Simulation summary

rhombohedral perovskite lanthanum aluminum oxide, Al-site Cu; r²SCAN (remark: this charge state isn't settled); d$_{NN}$(Cu–O) at q = +2: 1.90 angstrom; Cu dopant offset from the lattice site at q = +2: 0.00 angstrom; d$_{NN}$(Cu–O) at q = +1: 1.88 angstrom; Cu dopant offset from the lattice site at q = +1: 0.00 angstrom; d$_{NN}$(Cu–O) at q = 0: 1.95 angstrom; Cu dopant offset from the lattice site at q = 0: 0.00 angstrom